DFT results

Task: estimate the PBEsol result for the silver aluminium oxide(110) surface [I-42d] (thickness t = 8.7 Å).
Answer: surface formation energy 1.37 J m-2

Task: estimate the HSE06 result for the (010) surface of Ba2CaMoO6 [C2/m] (5.9 Å film) (remark: doubtful: it includes the strain energy of another functional's geometry).
Answer: surface formation energy 0.87 J m-2